Simulation summary

* clean W(110) surface, surface W atom (bonded to 10 W, and to O of the adsorbate; 0.1 Å above the adsorbate-free surface's top heavy atom; one of 2 alike) beside intact adsorbed W(CO)6, coverage 0.88 per nm²: r2SCAN+rVV10 (remark: partly dissociated, with a bond stretched by over 18%; at best metastable, as a reacted form is lower) shortest W–W bond length 2.69 angstrom, maximum W–W bond length 3.19 angstrom, W–O bond length to the adsorbate 2.37 angstrom